Ba2CdSe3 in Pnma by r2SCAN+rVV10 for the defects, against the other code's G0W0 band edges -> p-type limit of E_F − E_V(G0W0) 0.40 eV, E_CBM(G0W0) − E_F at the n-type doping limit 0.08 eV